Simulation summary

Calculations on the band of the Hf-Cl stretch of Cl bonded to Hf (one mode per cell) at the reacting site after the step La-O-H* + HfCl4 → La-O-HfCl3* + HCl (earlier: LaCp3 binds at O-H and loses Cp as CpH, then H2O replaces the grafted group's Cp with OH, releasing CpH (twice)) on α-cristobalite SiO2(101) with 4.9 single silanols per nm² (1.6 nm² cell) with r²SCAN+rVV10 (remark: the product may have lower forms; less sure, as it couples to atoms that were held) yield a band composition (share of the assigned motion) of 72 %.

Calculations on the band of the bend of OH bonded to three Mg (the higher in wavenumber of 2 such; 4 modes per cell) at the reacting site after the step O-H* + HfCl4 → O-HfCl3* + HCl on MgO(111) hydroxylated to 13.1 bridging OH per nm² (A_cell = 0.9 nm²) with r²SCAN+rVV10 (remark: the product may have lower forms) yield a band composition (share of the assigned motion) of 79 %.